Simulation summary

KIrS2 (R-3m, #166) by SCAN0 => calculated widest gap near the Fermi level 3.327 eV, calculated gap between filled and empty levels 3.327 eV
NbAuAl (P-6m2), (11-20) surface, 8.7 Å film by hybrid DFT (HSE06) (remark: doubtful: the smearing may have much effect on the result) => work function 4.73 eV
CrPt9Ga2 (P4/mmm, #123), substitutional Cd impurity at the Ga site (CdGa), 1-in-8 replacement by DFT (PBEsol) => substitution energy 0.95 eV
CuAsO2, isolated sheet by DFT (PBEsol) => ionization potential 4.51 eV
TaPt (Pmma, #51), substitutional Fe impurity at the Pt site (FePt), 1-in-16 replacement by DFT (r2SCAN) => substitution energy 1.91 eV
TiNb5 (C2/m, #12), substitutional Hf impurity at the Ti site (HfTi), 1-in-4 replacement by DFT (PBEsol) => density of states within about 0.4 eV of the Fermi level 1.427 states/eV per atom
KRb4AuO2Te (P4/mmm, #123) by OFR2 => volume 32.2 Å³ per atom
Ta3CrSe8 (P-6m2, #187) by hybrid DFT (HSE06) (remark: not the ground state) => largest spin moment on one atom 3.096 μB
MnPd14Ga (P4/mmm, #123) by hybrid DFT (HSE06) => density of states within about 0.4 eV of the Fermi level 0.502 states/eV per atom, spin polarisation near the Fermi level -44.11 %, largest spin moment on one atom 4.441 μB
Nb3B4 (C2/m, #12), substitutional Se impurity at the B site (SeB) (9-fold site), 1-in-20 replacement by r2SCAN+rVV10 => density of states within about 0.4 eV of the Fermi level 0.324 states/eV per atom
Pt4S2Se5Te (P3m1, #156), neutral vacancy on the Pt sublattice (VPt) (site 3 of 4), supercell of 36 atoms by r2SCAN+D3(BJ) => density of states within about 0.4 eV of the Fermi level 0.315 states/eV per atom
elpasolite Rb2NaCrF6, substitutional Sr impurity at the Rb site (SrRb), 1-in-6 replacement by DFT (PBEsol) => net spin moment of the cell 10 μB, largest spin moment on one atom 2.858 μB
RbH3O2 (Cc, #9), substitutional Se impurity at the O site (SeO) (3-fold site), 1-in-12 replacement by hybrid DFT (HSE06) => calculated widest gap near the Fermi level 3.713 eV, calculated gap between filled and empty levels 3.713 eV
In4P3Sb (P1, #1), substitutional Pb impurity at the In site (PbIn) (site 1 of 8), 1-in-16 replacement by DFT (LDA) => calculated gap between filled and empty levels 0.000 eV
SrPd4Ag (F-43m), neutral Ag vacancy, 24-atom cell by SCAN => density of states within about 0.4 eV of the Fermi level 0.585 states/eV per atom
ScTiO (P4/nmm, #129) by SevenNet-l3i5 (machine-learned potential) (remark: doubtful: it relaxed to a cell whose proportions differ from the given one's by over 8%; without LO-TO splitting) => top optical phonon 444 cm⁻¹
Rh3CoNi3Al7 (P1), neutral Ni vacancy (next to 8 Al, 2 Ni and 4 Rh), 28-atom cell, from the pure elements by MACE-MPA-0 (machine-learned potential) => defect formation energy 1.10 eV
HfPtNiIn, (110) film, about 9 Å thick, with Ga for the outermost In by DFT (PBEsol) => mean distance to the nearest neighbour 2.588 Å, height between the outermost atoms 6.743 Å, distance from a replaced site to the nearest atom of the rest of the film 2.583 Å
TaTe3 (P21/m, #11), isolated sheet, 1 ML by rVV10 => energy of formation -0.11 eV per atom
Pd6TeS5 (R32, #155) by DFT (PBEsol) => energy of formation -0.26 eV per atom
Rh4Zn2SnSi (P4/mmm), neutral Rh vacancy, 32-atom cell, from the pure elements by MACE-MPA-0 (machine-learned potential) => defect formation energy 1.23 eV
SnZnS2 (Cm, #8) by GW (G0W0@PBE) => calculated band gap 2.38 eV
Sc2Ga3AlN6 (Cmmm, #65) by hybrid DFT (HSE06) => calculated smallest direct gap 2.197 eV
KTcO3 (P21/m, #11), (001) facet, d_slab = 6.5 Å by BEEF-vdW => calculated smallest direct gap 1.084 eV